HSE06+D3(BJ)//r2SCAN+rVV10 predicts that an isolated Pd adatom on the 4H SiC(0001) surface in which each top Si atom carries a single H (surface reaction allowed) (remark: the same calculation in r2SCAN+rVV10 missed its lab check; it reacts with the surface, and a lower structure may well be missing) has a binding energy relative to the free atom (positive = bound) of 2.43 eV.
HSE06+D3(BJ)//r2SCAN+rVV10 gives a single Sb adatom on clean MgO(100) (adsorbed without reacting with the surface) (remark: the same calculation in r2SCAN+rVV10 missed its lab check) a binding energy relative to the free atom (positive = bound) of 0.89 eV.
PBEsol predicts that an individual Sb atom on the (111) surface of Rh (adsorbed without reacting with the surface) (remark: the same calculation in r2SCAN+rVV10 missed its lab check) has a binding energy relative to the free atom (positive = bound) of 5.00 eV.
PBEsol gives a single Fe atom adsorbed on the pristine β-Si3N4(0001) surface (adsorbed without reacting with the surface) (remark: the same calculation in r2SCAN+rVV10 missed its lab check; the surface is metastable, as it has a lower form) a binding energy relative to the free atom (positive = bound) of 5.15 eV.
PBEsol gives a single Pt adatom supported on a MoTe2 monolayer sheet (adsorbed without reacting with the surface) (remark: the same calculation in r2SCAN+rVV10 missed its lab check; the program warned about an electronic state) a binding energy relative to the free atom (positive = bound) of 4.00 eV.
RPBE predicts that an individual tantalum atom adsorbed on W(110) bearing a (2×1) adlayer of oxygen in threefold-coordinated hollows at half-monolayer coverage (surface reaction allowed) (remark: the same calculation in r2SCAN+rVV10 missed its lab check; it reacts with the surface, and a lower structure may well be missing) has a binding energy relative to the free atom (positive = bound) of 6.41 eV.
HSE06+D3(BJ)//r2SCAN+rVV10 predicts that a single Mn adatom on Si(100)-(2×1), with one H on each dimer atom (including any reaction with the surface) (remark: the same calculation in r2SCAN+rVV10 missed its lab check; an atom lies within the surface; another search's cluster is lower in this method; it reacts with the surface, and a lower structure may well be missing) has a binding energy relative to the free atom (positive = bound) of 0.79 eV.
RPBE predicts that an individual Re atom on the (111) surface of Al (adsorbed without reacting with the surface) (remark: the same calculation in r2SCAN+rVV10 missed its lab check) has a binding energy relative to the free atom (positive = bound) of 3.85 eV.
PBEsol predicts that a single Bi adatom on Ag(111) (unreacted with the surface) (remark: the same calculation in r2SCAN+rVV10 missed its lab check) has a binding energy relative to the free atom (positive = bound) of 2.80 eV.
PBEsol gives a single Fe adatom supported on a MoSe2 monolayer sheet (adsorbed without reacting with the surface) (remark: the same calculation in r2SCAN+rVV10 missed its lab check) a binding energy relative to the free atom (positive = bound) of 2.40 eV.
rev-vdW-DF2 predicts that a single Co adatom on bare bixbyite In2O3(111) (surface reaction allowed) (remark: the same calculation in r2SCAN+rVV10 missed its lab check; it reacts with the surface, and a lower structure may well be missing) has a binding energy relative to the free atom (positive = bound) of 3.65 eV.
PBEsol gives a single Mg adatom on clean GaAs(110) (adsorbed without reacting with the surface) (remark: the same calculation in r2SCAN+rVV10 missed its lab check) a binding energy relative to the free atom (positive = bound) of 1.52 eV.
PBEsol gives a single Pd adatom on θ-TaN(0001), with a full layer of NH in the places of the next N (adsorbed without reacting with the surface) (remark: the same calculation in r2SCAN+rVV10 missed its lab check; an idealized termination) a binding energy relative to the free atom (positive = bound) of 1.31 eV.
PBEsol predicts that a single Zn adatom on Ru(0001), with a quarter layer of O in hcp hollows (2×2) (unreacted with the surface) (remark: the same calculation in r2SCAN+rVV10 missed its lab check) has a binding energy relative to the free atom (positive = bound) of 1.43 eV.
HSE06+D3(BJ)//r2SCAN+rVV10 gives a single Rh adatom on α-cristobalite SiO2(101) with 4.9 NH2 per nm² (unreacted with the surface) (remark: the same calculation in r2SCAN+rVV10 missed its lab check; the surface is metastable, as it has a lower form) a binding energy relative to the free atom (positive = bound) of 2.00 eV.
PBEsol gives a single Ta adatom on clean RuAl(110) (adsorbed without reacting with the surface) (remark: the same calculation in r2SCAN+rVV10 missed its lab check) a binding energy relative to the free atom (positive = bound) of 8.25 eV.
r2SCAN+rVV10 gives a lone Mn adatom on the bare (001) facet of tetragonal W2N (isotypic with β-Mo2N) (surface reaction allowed) (remark: this method missed its lab check; it reacts with the surface, and a lower structure may well be missing; the slab's magnetism may be an artefact; the surface is metastable, as it has a lower form) a binding energy relative to the free atom (positive = bound) of 3.82 eV.
RPBE gives an individual Re atom on the (111) surface of Cu (adsorbed without reacting with the surface) (remark: the same calculation in r2SCAN+rVV10 missed its lab check) a binding energy relative to the free atom (positive = bound) of 2.28 eV.
RPBE gives a lone Nb adatom on TiN(111) with O filling all the sites that the next N layer would occupy (adsorbed without reacting with the surface) (remark: the same calculation in r2SCAN+rVV10 missed its lab check; an idealized termination) a binding energy relative to the free atom (positive = bound) of 4.71 eV.
PBEsol predicts that a single Zn adatom on clean TaC(100) (adsorbed without reacting with the surface) (remark: the same calculation in r2SCAN+rVV10 missed its lab check) has a binding energy relative to the free atom (positive = bound) of 0.65 eV.